DFT results

With r²SCAN, we obtain for an In atom (bonded to 5 O; 2.48 Å from the defect) at interstitial H (charge +1; as a hydroxyl; nearest metals Zn at 2.3 Å, In at 2.5 Å, In at 2.6 Å, Ga at 2.8 Å and Zn at 3.0 Å) in a-InGaZnO4 (remark: not checked against measurements; a learned potential made the glass; without the cell's charged background, about 0.2 eV higher per unit of positive charge; with the core hole its sign may differ) an initial-state In 1s binding-energy shift (relative to its element's mean in the defect-free film) of -0.06 eV and an initial-state In 1s binding-energy shift (relative to the same atom without the defect) of 0.17 eV.